Calculated properties

Q: What does r²SCAN give for Al5CoSc3 (Amm2, no. 38)?
A: The resistivity–mean free path product along the worst axis is 33.8 ×10⁻¹⁶ Ω m².